Computed values

| formula | case | method | remark | result |
|---|---|---|---|---|
| otherwise H-covered 4H-SiC(0001) with bilayer steps | reaction CH3Cl(g) → CH3* + Cl* (dissociative adsorption) at two neighbouring atoms of a step's edge (bare C and bare C), 2.62 nm² cell | transition-state theory on rev-vdW-DF2//r2SCAN+rVV10 | r2SCAN+rVV10 missed its lab check on barriers; a higher saddle may lie on the way; a spin crossing wasn't calculated | log10 of the reaction rate per free site in s⁻¹ from the gas at 1 Torr and 1100 °C 0.0; log10 of the reaction rate per free site in s⁻¹ from the gas at 1 Torr and 1350 °C 0.5; log10 of the reaction rate per free site in s⁻¹ from the gas at 1 Torr and 1600 °C 1.0 |
| Sr,W:HfO2, orthorhombic Pbcn, 3.12% Sr + 3.12% W on cation sites | 0 GPa, Hf30SrWO64 quasirandom supercell, single configuration | DFT-PBEsol | not checked against measurements | shortest edge length of the pseudo-cubic unit cell 4.927 Å; pseudocubic lattice parameter bpc, with apc ≤ bpc ≤ cpc 5.199 Å; max(apc, bpc, cpc) 5.695 Å |
| hydroxylated monoclinic HfO2(-111) with 2.3 terminal and 2.3 bridging OH/nm² | reaction O-Si(OEt)3* + H2O → O-Si(OH)(OEt)2* + EtOH (co-reactant's ligand exchange; following O-H* + Si(OEt)4 → O-Si(OEt)3* + EtOH; the grafted Si is bonded to two O of the surface), 1.31 nm² supercell | ωB97M-V//r2SCAN+rVV10 | not checked against measurements; other bonds change too | reaction energy with both reactants and products at infinite separation 0.36 eV; E(adsorbed products) − E(separated reactants), before desorption -0.06 eV; desorption energy of the gaseous product 0.42 eV |
| clean (111) surface of copper | Cd atom (in CH3Cd; bonded to C, and to 3 Cu of the surface) of reacted CdMe2 (split into CH3Cd (on Cu) and CH3 (on Cu)), surface concentration Γ = 1.14 nm⁻² | r2SCAN on r2SCAN+rVV10 geometries | other products may be lower | ground-state q_Bader(Cd) 0.49 e; Bader charge of Cd with the core hole (hole charge included) 0.76 e; adsorbate Bader electron gain in the core-hole state (overstates charge transfer) 0.78 |
| reaction of the F⁻ anion with the silicon nitride model compound Si(NH2)3-NH2 to break the Si–N bond under aqueous conditions | plus 6 explicit H2O, etchant conc. 1 M, proceeding associatively | B3LYP-D4/C-PCM | this method missed its lab check; ωB97M-V's Si-N barriers are far below those from measured etch rates | Gibbs free energy increase at 25 °C between the two points that define the ωB97M-V barrier 49.7 kJ/mol |
| oxygen interstitial (O_i) in amorphous In-Zn oxide with In:Zn = 2:1 | at a site where it rests at charge 0 as a peroxide ion, with O bonded to In at 2.16 Å, In at 2.36 Å, In at 2.43 Å, In at 2.57 Å, and O bonded to In at 2.20 Å, In at 2.31 Å, Fermi level at the conduction band minimum, against ½O2 | hybrid DFT (HSE06) | a learned potential made the glass; not checked against measurements, and a related check on crystals missed; one site in one model; includes a lasting rearrangement of the glass | formation energy at charge 0 0.94 eV |
| zinc-blende GaAs | As vacancy defect adjacent to a N-for-As substitution (Vac_As–N_As), N↑ − N↓ equivalent to 1 μB at q = 0 and 0 μB at q = -1, higher-lying local minimum at q = 0 | HISS | one charge is never the lowest (negative U) | ΔQ (0/-1) 10.46 amu^½ Å; largest single-atom relaxation between charge states 0 and -1 0.95 Å |
| (111) face of bare iridium | ordered monolayer of the alcohol C18H38O (R-OH → RO* + ½ H2, R = octadecyl), grafting density 4.49 molecules/nm², 2 per simulation cell | optB88-vdW on rev-vdW-DF2 geometries | this kind of calculation missed its lab check; such changes were mostly too negative; noisy by about 0.05 eV | work function difference (coated minus uncoated) -1.66 eV |